SrCuBiSe3 (space group P21/m) was studied in r2SCAN, where its mean electron mass equals 0.29 electron masses.
AuCuGa₂O₄ (space group P-6m2) was studied in r2SCAN, where its mean electron mass equals 0.46 electron masses.